{"compound": "bond scission in Si2H6* yielding SiH3SiH2* + H* on TiSi2(111) (Strukturbericht C54, Si-terminated, 8.8 preadsorbed Si* per nm²)", "system": "1.36 nm² cell", "method": "harmonic transition-state theory on RPBE//rev-vdW-DF2", "remark": "the reactant is unbound in this method, so this means little", "decadic logarithm of the forward rate coefficient in s⁻¹ at 200 °C": 2.5, "decadic logarithm of the forward rate coefficient in s⁻¹ at 300 °C": 4.1, "decadic logarithm of the forward rate coefficient in s⁻¹ at 400 °C": 5.3}
{"compound": "the reaction CHNC(CH3)NC* → CH3C(N)NC* + CH* on Al/Co-terminated CoAl(110)", "method": "harmonic transition-state theory on rev-vdW-DF2", "remark": "this method missed its lab check on barriers", "decadic logarithm of the forward rate coefficient in s⁻¹ at 200 °C": 2.9, "decadic logarithm of the forward rate coefficient in s⁻¹ at 300 °C": 4.6, "decadic logarithm of the forward rate coefficient in s⁻¹ at 400 °C": 5.8}
{"compound": "SiH4* + F* → SiH3* + HF* over Mo(110) at an F precoverage of 10.7 per nm²", "system": "1.12 nm² cell", "method": "harmonic transition-state theory on rev-vdW-DF2", "remark": "this method missed its lab check on clean surfaces' barriers; the layer rearranges into a higher form than its reference, and a lower one may exist; an adsorbed state may be short-lived; it may split as it lands; the layer has a lower arrangement that the search missed; the barrier may be too high, as the path starts above the reactants' lowest state; only an estimate, as no saddle converged", "log10 k_fwd (s⁻¹ per site, unit coverages) at 200 °C": -5.9, "log10 k_fwd (s⁻¹ per site, unit coverages) at 300 °C": -2.6, "log10 k_fwd (s⁻¹ per site, unit coverages) at 400 °C": -0.3}
{"compound": "the reaction OH* → H* + O* on Al/Rh-terminated RhAl(110)", "method": "harmonic transition-state theory on optB88-vdW//rev-vdW-DF2", "remark": "the same calculation in rev-vdW-DF2 missed its lab check on barriers", "decadic logarithm of the forward rate coefficient in s⁻¹ at 200 °C": 5.4, "decadic logarithm of the forward rate coefficient in s⁻¹ at 300 °C": 6.7, "decadic logarithm of the forward rate coefficient in s⁻¹ at 400 °C": 7.6, "300 °C reverse rate constant per site at unit coverages, log10(k/s⁻¹)": 2.5}